At the r2SCAN level, a Ga atom (bonded to 4 O at 1.82 to 1.98 Å) in InGaZnO4 (amorphous, low density, 4.75 g/cm³) (defect-free, quenched sample 2) (remark: such values missed their lab check; a learned potential made the glass) shows a quadrupole coupling C_Q of ⁷¹Ga of 26.9 MHz and a field-gradient asymmetry η of 0.25.

At the r2SCAN level, a Ga atom (with a share of the trapped electrons; neighbours O at 1.88, 1.91 and 1.95 Å; nearest metal Ga at 2.44 Å; 3.81 Å from the defect) at interstitial H (charge -1; as a hydroxyl; nearest metals Ga at 2.4 Å, Ga at 2.5 Å, Ga at 2.5 Å, Ga at 2.6 Å and Ga at 2.7 Å) in amorphous-phase Ga2O3 (remark: such values missed their lab check; a learned potential made the glass; metals trap two of the electrons, and in HSE06 such forms are almost never as stable as charge +1; includes a lasting rearrangement of the glass; the sign means little, as η is near 1) shows a quadrupole coupling C_Q of ⁷¹Ga of 19.4 MHz and a field-gradient asymmetry η of 0.95.

At the LAK on r²SCAN geometries level, a Ga atom (bonded to 5 O; to 4 O without the defect; 3.48 Å from the defect) at interstitial H (charge +1; as a hydroxyl; nearest metals Zn at 2.5 Å, In at 2.5 Å, Ga at 2.5 Å, Zn at 2.6 Å and In at 2.7 Å) in a-In–Ga–Zn–O with cation ratio In:Ga:Zn = 1:3:2 (remark: such values missed their lab check; a learned potential made the glass) shows a quadrupole coupling C_Q of ⁷¹Ga of 6.5 MHz.

At the HSE06 on r²SCAN geometries level, a Ga atom (bonded to 4 O; 3.97 Å from the defect) at an O vacancy (charge 0; the missing O was bonded to 2 In, 1 Ga and 1 Zn; nearest metals Ga at 1.6 Å, In at 1.7 Å, Zn at 2.1 Å, In at 2.5 Å and In at 3.5 Å) in amorphous In-Ga-Zn oxide (In:Ga:Zn = 2:3:1) (remark: such values missed their lab check; a learned potential made the glass) shows a quadrupole coupling C_Q of ⁷¹Ga of 11.1 MHz.